Computed values

When a bilayer of BiTeI (Te-Bi-I from the bottom) on BiTeI (I-Bi-Te from the bottom) with its upper layer shifted 5/6 of the cell's long diagonal from AcB BaC stacking (sites lettered from the bottom, anions in capitals, AcB CbA is at 1/3) is calculated with r2SCAN+rVV10 (remark: not checked against measurements), the relative stacking energy, referenced to AcB CbA is 60.19 meV per unit cell and the vdW gap d_vdW (atomic plane to atomic plane) is 3.752 Å.